DFT results

Crystal & Case & Functional & Result \\
\hline
gaseous SiCl(NMe2)2 & name: chlorobis(dimethylamido)silicon & ωB97M-V//ωB97X-D3(BJ) & Si 3p contribution to the orbital from which the electron is removed in vertical ionisation 35 %; N 2p contribution to the orbital from which the electron is removed in vertical ionisation 20 %; Si 3s contribution to the orbital from which the electron is removed in vertical ionisation 20 %; Cl 3p contribution to the orbital from which the electron is removed in vertical ionisation 11 %; portion of the vertically ionised orbital falling outside the shells occupied in the free atoms 4 %; r$_{rms}$ (ionized orbital, vertical ionization) 1.9 angstrom \\
gaseous Si(OMe) & name: methoxosilicon & ωB97M-V//ωB97X-D3(BJ) & Si 3p contribution to the orbital from which the electron is removed in vertical ionisation 92 %; O 2p contribution to the orbital from which the electron is removed in vertical ionisation 4 %; r$_{rms}$ (ionized orbital, vertical ionization) 1.7 angstrom \\
gaseous Si(SiH3)Cl & name: chloro(silyl)silicon & ωB97M-V//ωB97X-D3(BJ) & Si 3p contribution to the orbital from which the electron is removed in vertical ionisation 60 %; Si 3s contribution to the orbital from which the electron is removed in vertical ionisation 15 %; Cl 3p contribution to the orbital from which the electron is removed in vertical ionisation 13 %; H 1s contribution to the orbital from which the electron is removed in vertical ionisation 6 %; portion of the vertically ionised orbital falling outside the shells occupied in the free atoms 5 %; r$_{rms}$ (ionized orbital, vertical ionization) 2.0 angstrom \\
gaseous SiCl(OMe)2 & name: chlorodimethoxosilicon & ωB97M-V//ωB97X-D3(BJ) & Si 3p contribution to the orbital from which the electron is removed in vertical ionisation 30 %; Si 3s contribution to the orbital from which the electron is removed in vertical ionisation 27 %; O 2p contribution to the orbital from which the electron is removed in vertical ionisation 21 %; Cl 3p contribution to the orbital from which the electron is removed in vertical ionisation 13 %; portion of the vertically ionised orbital falling outside the shells occupied in the free atoms 6 %; r$_{rms}$ (ionized orbital, vertical ionization) 1.7 angstrom \\
gaseous SiH2(iBu) & name: dihydrido(isobutyl)silicon & ωB97M-V//ωB97X-D3(BJ) & Si 3p contribution to the orbital from which the electron is removed in vertical ionisation 74 %; Si 3s contribution to the orbital from which the electron is removed in vertical ionisation 9 %; H 1s contribution to the orbital from which the electron is removed in vertical ionisation 8 %; C 2p contribution to the orbital from which the electron is removed in vertical ionisation 5 %; r$_{rms}$ (ionized orbital, vertical ionization) 1.7 angstrom \\
gaseous Si(nBu)F2 & name: butyldifluorosilicon & ωB97M-V//ωB97X-D3(BJ) & Si 3p contribution to the orbital from which the electron is removed in vertical ionisation 41 %; Si 3s contribution to the orbital from which the electron is removed in vertical ionisation 22 %; C 2p contribution to the orbital from which the electron is removed in vertical ionisation 13 %; F 2p contribution to the orbital from which the electron is removed in vertical ionisation 11 %; H 1s contribution to the orbital from which the electron is removed in vertical ionisation 5 %; portion of the vertically ionised orbital falling outside the shells occupied in the free atoms 6 % \\
gaseous SiF2(SMe) & name: difluoro(methanethiolato)silicon & ωB97M-V//ωB97X-D3(BJ) & Si 3p contribution to the orbital from which the electron is removed in vertical ionisation 30 %; Si 3s contribution to the orbital from which the electron is removed in vertical ionisation 27 %; S 3p contribution to the orbital from which the electron is removed in vertical ionisation 26 %; F 2p contribution to the orbital from which the electron is removed in vertical ionisation 11 %; portion of the vertically ionised orbital falling outside the shells occupied in the free atoms 7 %; r$_{rms}$ (ionized orbital, vertical ionization) 1.8 angstrom \\
gaseous In(SiH3)3 & name: tris(silyl)indium & ωB97M-V//ωB97X-D3(BJ) & Si 3p contribution to the orbital from which the electron is removed in vertical ionisation 57 %; In 5p contribution to the orbital from which the electron is removed in vertical ionisation 21 %; H 1s contribution to the orbital from which the electron is removed in vertical ionisation 13 %; Si 3s contribution to the orbital from which the electron is removed in vertical ionisation 4 %; portion of the vertically ionised orbital falling outside the shells occupied in the free atoms 6 %; r$_{rms}$ (ionized orbital, vertical ionization) 2.4 angstrom \\
gaseous Si(NC4H8) & name: (pyrrolidino)silicon & ωB97M-V//ωB97X-D3(BJ) & Si 3p contribution to the orbital from which the electron is removed in vertical ionisation 95 %; r$_{rms}$ (ionized orbital, vertical ionization) 1.8 angstrom \\
gaseous Si2 & name: disilicon & ωB97M-V//ωB97X-D3(BJ) & Si 3p contribution to the orbital from which the electron is removed in vertical ionisation 78 %; Si 3s contribution to the orbital from which the electron is removed in vertical ionisation 15 %; portion of the vertically ionised orbital falling outside the shells occupied in the free atoms 8 %; r$_{rms}$ (ionized orbital, vertical ionization) 2.1 angstrom \\
gaseous Si(iPr)Cl2 & name: dichloro(isopropyl)silicon & ωB97M-V//ωB97X-D3(BJ) & Si 3p contribution to the orbital from which the electron is removed in vertical ionisation 45 %; Cl 3p contribution to the orbital from which the electron is removed in vertical ionisation 21 %; Si 3s contribution to the orbital from which the electron is removed in vertical ionisation 16 %; C 2p contribution to the orbital from which the electron is removed in vertical ionisation 11 %; portion of the vertically ionised orbital falling outside the shells occupied in the free atoms 4 %; r$_{rms}$ (ionized orbital, vertical ionization) 1.9 angstrom \\
gaseous SiFCl2 & name: dichlorofluorosilyl radical & ωB97M-V//ωB97X-D3(BJ) & Si 3p contribution to the orbital from which the electron is removed in vertical ionisation 30 %; Si 3s contribution to the orbital from which the electron is removed in vertical ionisation 29 %; Cl 3p contribution to the orbital from which the electron is removed in vertical ionisation 29 %; F 2p contribution to the orbital from which the electron is removed in vertical ionisation 6 %; portion of the vertically ionised orbital falling outside the shells occupied in the free atoms 6 %; r$_{rms}$ (ionized orbital, vertical ionization) 1.8 angstrom \\